Q: What does r2SCAN ΔSCF on r2SCAN+rVV10 geometries give for a C atom (in C6H17HfN2O; bonded to 3 H and N; 3.9 Å above the adsorbate-free surface's top heavy atom) of the adsorbed product of the step O-Hf(NEtMe)3* + H2O → O-Hf(NEtMe)2(OH)* + HNEtMe (earlier: Hf(NEtMe)4 binds at O-H and loses NEtMe as HNEtMe) on α-cristobalite SiO2(101) with 4.9 Q³ silanols/nm² (at a coverage of 0.61/nm²) (remark: not checked against measurements; the product may have lower forms)?
A: The C 1s binding-energy shift relative to gas-phase Hf(NEtMe)4 (C bonded to 3 H and N), averaged over 4 atoms of this kind is -0.16 eV, the initial-state C 1s chemical shift relative to C bonded to 3 H and N in gaseous Hf(NEtMe)4, averaged over 4 such sites is 0.17 eV and the screening contribution to the C 1s CLS relative to gas-phase TEMAHf (C bonded to 3 H and N, averaged over 4 such atoms) is -0.33 eV.